r2SCAN run on MgAl(HPO4)(PO4)·2H2O (space group P21) finished: mean electron effective mass = 0.52 electron masses
r²SCAN+SOC run on Rb4Al2S5 (space group Pna2_1) finished: valence spin splitting = 0.00 meV, conduction spin splitting = 0.00 meV
r2SCAN run on anyuiite (AuPb2) finished: reflectance (450 nm) = 69 %, reflectance (550 nm) = 69 %, reflectance (633 nm) = 66 %, reflectance (650 nm) = 66 %
r2SCAN run on U3Hf2ZrN6 (space group C2/m) finished: magnetisation = 0.48 T, spin polarisation at Fermi level = 5 %
r2SCAN run on Sr2Au7Ge (space group P-4m2) finished: reflectance (450 nm) = 44 %, reflectance (550 nm) = 53 %, reflectance (633 nm) = 63 %, reflectance (650 nm) = 63 %
r2SCAN run on C15 PrFe2 finished: electrons per atom (filled shells, Pr 5d) = 2.7, band centre from the Fermi level (filled shells, Pr 5d) = -2.07 eV, electrons per atom (filled shells, Fe 3d) = 6.7, band centre from the Fermi level (filled shells, Fe 3d) = -2.42 eV
HSE06 run on NaRaBO3 (space group C2/m) finished: calculated least direct gap = 5.24 eV, calculated band gap with spin-orbit coupling = 5.23 eV, calculated least direct gap with spin-orbit coupling = 5.25 eV
r2SCAN run on Sc6MgSn (space group P4/mmm) finished: elastic constant (C11) = 96.8 GPa, elastic constant (C12) = 43.7 GPa, elastic constant (C13) = 42.2 GPa, elastic constant (C33) = 92.4 GPa, elastic constant (C44) = 48.8 GPa, elastic constant (C66) = 51.6 GPa
r²SCAN+rVV10 run on K3BaI4 (space group P63/mmc) finished: energy above hull = 5 meV/atom, cohesive energy = 3.01 eV/atom, density = 3.69 g/cm³, formation energy with spin-orbit coupling = -1.644 eV/atom
r²SCAN+rVV10 run on Mn3Si2Te6 (space group P-31c) finished: electron mass (in the ab plane) = 0.36 m_e, electron mass (along c) = 0.80 m_e
r²SCAN+rVV10 run on FeIn2Te4 (space group I-4) finished: elastic constant (C16) = 0.3 GPa
r2SCAN run on KSr3IrO6 (space group R-3c) finished: quadrupole coupling size (Sr) = 70.4 MHz, highest NQR line (Sr) = 11.7 MHz, field gradient Vzz (O) = 8.94 ×10²¹ V/m², field gradient's asymmetry (O) = 0.50, quadrupole coupling size (O) = 5.54 MHz, highest NQR line (O) = 1.59 MHz